First-principles data

DFT (PBEsol) run on TaMo4 [I4/m] finished: N(E) within ~0.4 eV of E_F = 0.505 states/eV per atom
DFT-LDA run on cubic TiVCo6N2 [#225] finished: N(E) within ~0.4 eV of E_F = 1.230 states/eV per atom, near-E_F spin polarization = 13.78 %, largest local spin magnetic moment μ_spin = 1.338 μB
DFT (PBE) run on orthorhombic Si2CGe [#31] finished: N(E) within ~0.4 eV of E_F = 0.045 states/eV per atom, Voigt–Reuss–Hill shear modulus = 84.19 GPa, isotropic Young's modulus in the Voigt–Reuss–Hill (VRH) scheme = 201.3 GPa
LAK run on hexagonal Ag4BC3 [#187] finished: N(E) within ~0.4 eV of E_F = 0.248 states/eV per atom
rev-vdW-DF2 run on orthorhombic NbWMo2Se8 [#25], neutral V(Mo) center (site 2 of 2), 24-site supercell finished: N(E) within ~0.4 eV of E_F = 0.637 states/eV per atom
DFT (r2SCAN) run on orthorhombic IrRu3Rh6Ni2Al12 [#42] finished: N(E) within ~0.4 eV of E_F = 0.260 states/eV per atom, excess enthalpy over a mechanical mixture of Pmmm Ru2Rh3NiAl6 and Pmmm Ir2Rh3NiAl6 = -10.30 meV atom⁻¹
DFT (PBEsol) run on tetragonal NbZrO4 [#115], In(Nb) center, -2.4% (001) epitaxial strain, dopant fraction 1/4 (remark: doubtful) finished: N(E) within ~0.4 eV of E_F = 0.287 states/eV per atom
DFT (PBE) run on trigonal SnSi2Ge3 [#156], P(Ge) center (next to 1 Ge and 3 Sn), 1 out of 12 (remark: doubtful) finished: N(E) within ~0.4 eV of E_F = 0.169 states/eV per atom
PBEsol+D3(BJ)-ATM run on B1 ZrN, neutral V(Zr) center, 32-site supercell finished: N(E) within ~0.4 eV of E_F = 0.312 states/eV per atom
LAK run on cubic ThB6 [#221] (remark: doubtful: the k-mesh, or the interpolation on it, may be too coarse) finished: N(E) within ~0.4 eV of E_F = 0.245 states/eV per atom
DFT (PBEsol) run on full-Heusler LiPd2Ge, neutral V(Ge) center, 32-site supercell (remark: doubtful: the average over energy may be far from the value at the Fermi level itself, and can even change the other way) finished: N(E) within ~0.4 eV of E_F = 0.457 states/eV per atom
DFT (PBEsol) run on ilmenite TiFeO3, neutral V(Fe) center, 40-site supercell finished: N(E) within ~0.4 eV of E_F = 0.365 states/eV per atom, near-E_F spin polarization = -99.47 %, net magnetic moment of the simulation cell (spin only) = 30 μB, largest local spin magnetic moment μ_spin = 3.432 μB
DFT (PBE) run on rhombohedral PtNi3Si4 [#146] finished: N(E) within ~0.4 eV of E_F = 0.411 states/eV per atom
DFT (PBE) run on TaNbN2 [Imm2], neutral N interstitial, 32-atom cell finished: N(E) within ~0.4 eV of E_F = 0.136 states/eV per atom
BLYP run on tetragonal IrCuAl4 [#97], Ag(Cu) center, 1 out of 4 finished: N(E) within ~0.4 eV of E_F = 0.433 states/eV per atom
DFT (PBEsol) run on rhombohedral NaTiNBr [#160] finished: N(E) within ~0.4 eV of E_F = 0.469 states/eV per atom, near-E_F spin polarization = 36.87 %, largest local spin magnetic moment μ_spin = 0.704 μB
SCAN run on trigonal CSi3 [#156] finished: N(E) within ~0.4 eV of E_F = 0.127 states/eV per atom
DFT (PBEsol) run on La3AlC [Pm-3m], Sn substituting for Al, 1 in 8 finished: N(E) within ~0.4 eV of E_F = 0.742 states/eV per atom
DFT-LDA run on tetragonal LaNi2P2 [#139] finished: N(E) within ~0.4 eV of E_F = 0.406 states/eV per atom
DFT-LDA run on monoclinic ZrMoTe4 [#11], neutral V(Zr) center, 24-site supercell finished: N(E) within ~0.4 eV of E_F = 0.547 states/eV per atom
DFT (r2SCAN) run on FePdSi4 [R-3m], neutral Pd-on-Fe antisite, 24-atom cell finished: N(E) within ~0.4 eV of E_F = 0.279 states/eV per atom
DFT (PBEsol) run on ScCuSi [P31m] finished: N(E) within ~0.4 eV of E_F = 0.247 states/eV per atom
DFT (PBEsol) run on monoclinic ordered Hf0.5Zr1.5CSi [#6] finished: N(E) within ~0.4 eV of E_F = 0.296 states/eV per atom
DFT (r2SCAN) run on hexagonal HfRuB [#189] (remark: doubtful: the average over energy may be far from the value at the Fermi level itself, and can even change the other way) finished: N(E) within ~0.4 eV of E_F = 0.209 states/eV per atom